Computed values

cubic perovskite LaAlO3, (111) in-plane biaxial strain of -1% by PET-OMat-S (machine-learned potential) => E(ε) − E(0) 3.099 meV atom⁻¹, average in-plane stress (tensile positive) -4.572 GPa
Hf2Si3C5 (space group P3m1, trigonal), (11-20) in-plane biaxial strain of +1% by PET-OMAD-S+D3(BJ) (machine-learned potential) => E(ε) − E(0) 3.150 meV atom⁻¹, average in-plane stress (tensile positive) 4.023 GPa
SiGe (space group Pmma), -2.4% uniaxial strain along [001], other dimensions held by PBE => E(ε) − E(0) 5.210 meV atom⁻¹, uniaxial normal stress (compression negative) -3.155 GPa
ZrCl4 (space group P2/c, monoclinic), [100] axis strained uniaxially by -2.4% by LDA => E(ε) − E(0) 0.957 meV atom⁻¹, uniaxial normal stress (compression negative) -0.515 GPa
ScAuGe (space group P63mc, hexagonal), (11-20) in-plane biaxial strain of +2% by PET-OMAD-S (machine-learned potential) => E(ε) − E(0) 6.210 meV atom⁻¹, average in-plane stress (tensile positive) 2.629 GPa
MoNbRu2 (space group I4/mmm, tetragonal), sheared by +5.4% between the [001] and [110] axes by PET-MAD-S 1.6 (machine-learned potential) => E(ε) − E(0) 5.712 meV atom⁻¹, shear stress σ_s 2.332 GPa
WMoSeTe3 (space group P3m1, trigonal), biaxially strained by -2.4% in the (0001) plane, cell otherwise fixed by rev-vdW-DF2 => E(ε) − E(0) 16.14 meV atom⁻¹, average in-plane stress (tensile positive) -4.622 GPa
zinc-blende ZnS, [111] axis strained uniaxially by +1.6% by PET-OMat-S (machine-learned potential) => E(ε) − E(0) 1.826 meV atom⁻¹, uniaxial normal stress (compression negative) 1.835 GPa